Computed values

We ran HSE06 on Y on Sb's site in stibnite Sb2S3 [Pnma] (on the 4c site with 5 S neighbours at a mean 2.70 Å) and found that its distance between Y and its nearest neighbor S in the +2 charge state is 2.69 Å, its magnitude of the Y displacement from its lattice site for defect charge +2 is 0.89 Å, its distance between Y and its nearest neighbor S in the 0 charge state is 2.75 Å, its magnitude of the Y displacement from its lattice site for defect charge 0 is 0.45 Å, its distance between Y and its nearest neighbor S in the -2 charge state is 2.74 Å and its magnitude of the Y displacement from its lattice site for defect charge -2 is 0.44 Å.